Formula & Symmetry & System & Theory & Calculated E$_{gap}$ [eV] \\
\hline
Zr2NbPd & P4/mmm & - & HISS & 0.00 \\
La$_{9}$Ga$_{4}$ & I4/m, #87 & - & HSE12s & 0.00 \\
FePtCu$_{2}$ & I-4m2, #119 & (100) surface plane, film 3.7 angstroms in thickness & HSE06 hybrid DFT & 0.00 \\
ZrV$_{2}$Ru$_{3}$ & P4/mmm, #123 & - & rev-vdW-DF2 & 0.00 \\
K$_{2}$TlBr$_{3}$ & Immm, #71 & - & HSE06 hybrid DFT & 4.55 \\
ScBiS3 & P21/m & - & optB86b-vdW & 1.16 \\
Ti3Nb2Cr2 & C2/m & - & mBEEF & 0.00 \\
vanadium disulfide & Cmce, #64 & nanosheet, 4L & rev-vdW-DF2 & 0.00 \\
Pb$_{3}$Zn$_{2}$S$_{5}$ & C2/m, #12 & (010) surface plane, film 4.1 angstroms in thickness & HSE06 hybrid DFT & 2.54 \\
Ge$_{2}$N$_{2}$O & Cmc2$_{1}$, #36 & - & r2SCAN meta-GGA & 3.33 \\
InGaPSb & P3m1 & - & DFT-LDA & 0.00 \\
Ni$_{6}$Co$_{8}$AlRu & I4/mmm, #139 & - & PBEsol+DMFT & 0.00 \\